Computed values

PBE0-D3(BJ)//ωB97X-D3(BJ) run on gas-phase dissociative ionization e⁻ + VCpF → VCp + F⁺ + 2 e⁻ (remark: not checked against measurements) finished: thermochemical threshold energy at 0 K = 23.94 eV
r²SCAN-D4//ωB97X-D3(BJ) run on gas-phase dissociative electron attachment e⁻ + MgCpCl → MgCl + Cp⁻ (remark: not checked against measurements) finished: thermochemical threshold energy at 0 K = 1.75 eV
B2GP-PLYP-D3(BJ)//ωB97X-D3(BJ) run on gas-phase dissociative electron attachment e⁻ + Sc(iPr)Cl2 → Sc(iPr)Cl⁻ (rearranged) + Cl (remark: not checked against measurements) finished: thermochemical threshold energy at 0 K = 4.49 eV
r²SCAN-D4//ωB97X-D3(BJ) run on gas-phase dissociative ionization e⁻ + SnMe(NMe2)3 → SnMe(NMe2)2 + NMe2⁺ (rearranged) + 2 e⁻ (remark: not checked against measurements) finished: thermochemical threshold energy at 0 K = 8.08 eV
PBE0-D3(BJ)//ωB97X-D3(BJ) run on gas-phase dissociative electron attachment e⁻ + VEt3(OH) → VEt2(OH) + C2H5⁻ (remark: not checked against measurements) finished: thermochemical threshold energy at 0 K = 2.33 eV
r²SCAN-D4//ωB97X-D3(BJ) run on gas-phase dissociative ionization e⁻ + Hf(GeH3)(NMe2)3 → Hf(NMe2)3 + GeH3⁺ + 2 e⁻ (remark: not checked against measurements) finished: thermochemical threshold energy at 0 K = 11.19 eV
B2GP-PLYP-D3(BJ)//ωB97X-D3(BJ) run on gas-phase dissociative ionization e⁻ + MnCp(CO)(PF3) → MnCp(PF3)⁺ + CO + 2 e⁻ (remark: not checked against measurements; a ground state's spin is unsure; spin-contaminated) finished: thermochemical threshold energy at 0 K = 7.53 eV
ωB97M-V//ωB97X-D3(BJ) run on gas-phase DEA channel ScCl3(py) + e⁻ → ScCl3⁻ + py, py: pyridine (remark: not checked against measurements) finished: thermochemical threshold energy at 0 K = -0.21 eV